Within LAK on r²SCAN geometries, a Ga atom (neighbours O at 1.83, 1.84, 1.84 and 1.92 Å; nearest metal Zn at 3.16 Å; 2.75 Å from the defect) at interstitial H (charge 0; as H on metal; nearest metals Zn at 1.8 Å, Ga at 2.7 Å, Zn at 2.8 Å, Ga at 3.1 Å and Ga at 3.2 Å) in amorphous InGaZnO4 (cooled at 3 K/ps) (remark: a learned potential made the glass; this form is never the stable one in HSE06) is found to have a net s spin on the atom (in its PAW sphere) of -0.001 electrons, a net p spin on the atom (in its PAW sphere) of -0.002 electrons and a net d spin on the atom (in its PAW sphere) of 0.000 electrons.
O interstitial at the asymmetric 70° (10 6̄ 4̄ 1)/(8 6̄ 2̄ 9̄) grain boundary in hcp Ru (position 11 in the MLIP stability order of 137 sites (most stable = 1), coverage of 0.99 solute atoms per nm²) was studied in r2SCAN (remark: not checked against measurements), where its segregation energy from its most stable site in bulk Ru (negative if bound) equals -2.19 eV.
Within transition-state theory on optB88-vdW//r²SCAN+rVV10, MoCl5 adsorbed on a full inhibitor layer of acetic acid (bound by AcOH + OH* → C2H3O2* + H2O; 3.4 per nm²), less one molecule per cell, on amorphous SiO₂ with 4.1×10¹⁴ OH/cm² (in-plane cell area 1.45 nm², pressure of the gas 10 Pa) (remark: not checked against measurements; one patch of a glass that a learned potential made; the slab has a lower form; with estimated vibrations) is found to have a log10 of the equilibrium fractional coverage by the intact molecule, ignoring reactions (400 °C) of -5.1.
The H interstitial in orthorhombic TiSi₂ (titanium disilicide) (Cmcm, No. 63) (additional low-energy H_i geometry, neighbours Si ×2 and Ti ×3, nearest pristine-lattice Si site at 1.77 Å) was studied in PBEsol on rescaled r²SCAN geometries (remark: not checked against measurements), where its relative energy (above r2SCAN's most stable site, which has H next to 2 Si and 2 Ti; without zero-point energy) equals 0.01 eV.
Within HSE06, a Cu-on-Y substitution in cubic yttrium oxide (energetically preferred configuration in each charge state) (remark: not checked against measurements) is found to have a transition level above valence band (-1/-2) of 3.52 eV, a pressure coefficient of the transition level's height above the valence band (-1/-2) of 52 meV/GPa and a pressure coefficient of the transition level's depth below the conduction band (-1/-2) of -23 meV/GPa.
A C-on-O substitution complexed with a N-on-O substitution in monoclinic hafnium oxide (P2₁/c, No. 14) (charge 0, spin 1/2, on the O site with 4 Hf at a mean 2.20 Å and the O site with 3 Hf at a mean 2.08 Å, about C1 symmetry, nucleus: C with 1 N at 1.46 Å and 3 Hf at 2.14 to 2.31 Å, part of the defect and with the most spin) was studied in PBEsol on HSE06 geometries (remark: this charge is never the stable one), where its isotropic ¹³C hyperfine coupling a equals 40.3 MHz, its axial ¹³C hyperfine coupling b (A∥ = a + 2b) equals 44.8 MHz and its net spin on the atom (in its Voronoi cell) equals 0.525 electrons.
The reaction N-H* + Ru(EtCp)(dmpd) → N-Ru(EtCp)* + Hdmpd (Ru(EtCp)(dmpd) = (2,4-dimethylpentadienyl)(ethylcyclopentadienyl)ruthenium) on amorphous Si₃N₄, surface groups: 4.3 NH₂/nm² + 4.3 NH/nm² (surface cell area 1.16 nm²) was studied in ωB97M-V//r²SCAN+rVV10 (remark: r2SCAN+rVV10 missed its lab check on barriers; crowded by its periodic images; its edge-sharing tetrahedra may be unusually reactive; one patch of a glass that a learned potential made; the saddle may be that of another motion; the slab has a lower form), where its activation barrier (from the adsorbed state) equals 1.58 eV and its transition-state energy (relative to the separated reactants) equals 0.49 eV.
Within r²SCAN+rVV10 on rescaled rev-vdW-DF2 geometries, nickel incorporated at one Si lattice site 0.5 Å beneath the Si-terminated (112) surface of MoSi₂ (tetragonal) (remark: the same calculation in rev-vdW-DF2 missed its lab check on pure metals; metastable, as a structure with a displaced host atom lies lower) is found to have a substitution energy (Ni taken from ferromagnetic solid Ni, Si returned to solid Si) of 0.36 eV and a segregation energy (from the like site 4.4 Å deep, negative if this site is favored) of -1.53 eV.
Within ωB97X-D3(BJ), gaseous Mo(CO)2(NO)⁻ (singlet, anion of: dicarbonyl(nitrosyl)molybdenum) is found to have a zero-point energy of 0.620 eV, a lowest harmonic wavenumber of 38 cm-1 and a highest harmonic wavenumber of 1942 cm-1.
Within transition-state theory on ωB97M-V//r²SCAN+rVV10, the reaction O-H* + Ru(EtCp)2 → O-Ru(EtCp)* + EtCpH (Ru(EtCp)2 = bis(ethylcyclopentadienyl)ruthenium) at a full inhibitor layer of ethanol (bound by EtOH + OH* → C2H5O* + H2O; 5.4 per nm²), less one molecule per cell, on amorphous Al₂O₃ with 7.2×10¹⁴ OH/cm² (in-plane cell area 1.11 nm², pressure of the gas 10 Pa) (remark: not checked against measurements; no saddle was found; one patch of a glass that a learned potential made; the products lie above the transition state; the slab has a lower form; with estimated vibrations) is found to have a log10 of the net rate per site in s⁻¹, ignoring competing reactions (150 °C) of -22.6, a log10 of the net rate per site in s⁻¹, ignoring competing reactions (250 °C) of -18.7 and a log10 of the net rate per site in s⁻¹, ignoring competing reactions (350 °C) of -16.1.
A Zn atom (with a share of the trapped electrons; neighbours O at 1.94, 1.96 and 2.03 Å; nearest metal In at 2.64 Å; 2.23 Å from the defect) at an O vacancy (charge 0; the missing O was bonded to 2 In and 2 Zn; nearest metals In at 1.4 Å, Zn at 2.2 Å, Zn at 2.6 Å, Zn at 2.6 Å and In at 2.7 Å) in amorphous oxide with a metal composition of In:Ga:Zn = 5:1:6 was studied in HSE06 on r²SCAN geometries (remark: such values missed their lab check; a learned potential made the glass), where its quadrupole coupling C_Q of ⁶⁷Zn equals -17.6 MHz and its field-gradient asymmetry η equals 0.49.
Within r2SCAN, Al on C's site in C (Fd-3m) (net spin 1 μB at charge 0 and 0 μB at charge -1) (remark: such values missed their lab check) is found to have a relaxation energy (charge 0, from the geometry of charge -1) of 0.05 eV, a Huang Rhys factor (charge 0, from the geometry of charge -1) of 0.50, an effective phonon energy (charge 0, along the 0/-1 configuration coordinate) of 105 meV, a relaxation energy (charge -1, from the geometry of charge 0) of 0.09 eV, a Huang Rhys factor (charge -1, from the geometry of charge 0) of 0.75 and an effective phonon energy (charge -1, along the 0/-1 configuration coordinate) of 122 meV.